Computed values

We ran transition-state theory on r2SCAN+rVV10 on the reaction HfCl4 → HfCl3* + Cl* at a full inhibitor layer of isopropanol (bound by iPrOH → C3H7O* + ½ H2; 3.8 per nm²) on Ru(0001) (clean surface) (A = 1.57 nm², P = 10 Pa) (remark: not checked against measurements; from a constrained structure, not a true saddle; the inhibitors move aside, over an unknown barrier; the top may be a constrained point on the way into the layer; with estimated vibrations) and found that its Arrhenius activation energy of the reaction from the adsorbed state (250 °C) is 0.27 eV, its log10 of the prefactor of the reaction from the adsorbed state in s⁻¹ (250 °C) is 13.0, its log10 of the rate constant of the reaction from the adsorbed state in s⁻¹ (250 °C) is 10.4, its log10 of the reverse rate constant in s⁻¹ (250 °C) is -4.6 and its log10 of the reaction probability per collision (250 °C) is -2.9.
We ran transition-state theory on rev-vdW-DF2//r2SCAN+rVV10 on the reaction [C4H9O3P]H* + MoO2Cl2 → [C4H9O3P]MoOCl2(OH)* at a full inhibitor layer of butylphosphonic acid (bound by BuPO3H2 → PC4H10O3* + ½ H2; 5.4 per nm²), less one molecule per cell, on W(110) (clean surface) (A = 1.48 nm², P = 10 Pa) (remark: not checked against measurements; from a constrained structure, not a true saddle; its electronic state is in doubt; the adsorbed precursor is ionized, so this holds only at about one per cell; the reference layer relaxed to a lower form; the top may be a constrained point on the way into the layer; with estimated vibrations) and found that its Arrhenius activation energy of the reaction from the adsorbed state (400 °C) is 0.57 eV and its log10 of the rate constant of the reaction from the adsorbed state in s⁻¹ (400 °C) is 7.9.
When the reaction O-H* + TaCl5 → O-TaCl4* + HCl at a full inhibitor layer of (dimethylamino)trimethylsilane (bound by SiMe3(NMe2) + H* → SiC3H9* + C2H7N; 2.8 per nm²), less one molecule per cell, on amorphous SiO2 film surface with an areal OH density of 4.1/nm² (A = 1.45 nm², P = 10 Pa) is calculated with transition-state theory on rev-vdW-DF2//r2SCAN+rVV10 (remark: not checked against measurements; one patch of a glass that a learned potential made; the slab has a lower form; with estimated vibrations), the Arrhenius activation energy of the reaction from the adsorbed state (400 °C) is 0.80 eV, the log10 of the rate constant of the reaction from the adsorbed state in s⁻¹ (400 °C) is 7.2, the log10 of the reverse rate constant in s⁻¹ (400 °C) is 8.8, the Arrhenius activation energy of desorption of the gaseous product (400 °C) is 0.22 eV, the log10 of the rate constant of desorption of the gaseous product in s⁻¹ (400 °C) is 12.5 and the log10 of the reaction probability per collision (400 °C) is -5.7.
We ran transition-state theory on optB88-vdW//r2SCAN+rVV10 on the reaction HfCp(OMe)3 → Hf(C5H5)(OMe)2* + OMe* (HfCp(OMe)3 = (cyclopentadienyl)trimethoxohafnium) on pristine (100) surface of TiN (A = 1.16 nm², P = 10 Pa) (remark: r2SCAN+rVV10 missed its lab check on sticking probabilities; crowded by its periodic images) and found that its Arrhenius activation energy of the reaction from the adsorbed state (250 °C) is 1.33 eV, its log10 of the rate constant of the reaction from the adsorbed state in s⁻¹ (250 °C) is 0.6, its log10 of the reverse rate constant in s⁻¹ (250 °C) is 5.9 and its log10 of the forward rate per site in s⁻¹, ignoring the reverse reaction (250 °C) is 0.6.
When the reaction N-H* + ZrCp(NMe2)3 → N-Zr(C5H5)(NMe2)2* + HNMe2 (ZrCp(NMe2)3 = (cyclopentadienyl)tris(dimethylamido)zirconium) on amorphous Si3N4 with 4.3×10¹⁴ cm⁻² NH2 and 4.3×10¹⁴ cm⁻² NH (A = 1.16 nm², P = 10 Pa) is calculated with transition-state theory on ωB97M-V//r2SCAN+rVV10 (remark: r2SCAN+rVV10 missed its lab check on sticking probabilities; its edge-sharing tetrahedra may be unusually reactive; one patch of a glass that a learned potential made; the slab has a lower form), the Arrhenius activation energy of the reaction from the adsorbed state (250 °C) is 0.49 eV, the log10 of the rate constant of the reaction from the adsorbed state in s⁻¹ (250 °C) is 6.2, the log10 of the reverse rate constant in s⁻¹ (250 °C) is 8.2 and the log10 of the reaction probability per collision (250 °C) is -2.3.
When the reaction O-H* + HfCp(NMe2)3 → O-Hf(C5H5)(NMe2)2* + HNMe2 (HfCp(NMe2)3 = (cyclopentadienyl)tris(dimethylamido)hafnium) at a full inhibitor layer of acetic acid (bound by AcOH + OH* → C2H3O2* + H2O; 6.7 per nm²), less one molecule per cell, on amorphous HfO2 film surface with an areal OH density of 6.7/nm² (A = 1.19 nm², P = 10 Pa) is calculated with transition-state theory on HSE06-D3(BJ)//r2SCAN+rVV10 (remark: not checked against measurements; a surface atom is drawn up, over an unknown barrier; from a constrained structure, not a true saddle; one patch of a glass that a learned potential made; the top may be a constrained point on the way into the layer; with estimated vibrations), the Arrhenius activation energy of the reaction from the adsorbed state (250 °C) is 2.69 eV, the log10 of the rate constant of the reaction from the adsorbed state in s⁻¹ (250 °C) is -17.8 and the log10 of the reaction probability per collision (250 °C) is -30.1.
When the reaction Hf(NMe2)4 → C8H23HfN4* + H* (by C-H scission; Hf(NMe2)4 = tetrakis(dimethylamido)hafnium) at a full inhibitor layer of 3-hexyne (bound by hexyne → C6H9* + ½ H2; 2.7 per nm²) on Cu(111) (clean surface) (A = 1.48 nm², P = 10 Pa) is calculated with transition-state theory on rev-vdW-DF2//r2SCAN+rVV10 (remark: not checked against measurements; an unconfirmed saddle; the inhibitors move aside, over an unknown barrier; with estimated vibrations), the Arrhenius activation energy of the reaction from the adsorbed state (250 °C) is 1.51 eV, the log10 of the rate constant of the reaction from the adsorbed state in s⁻¹ (250 °C) is -4.6 and the log10 of the reaction probability per collision (250 °C) is -19.5.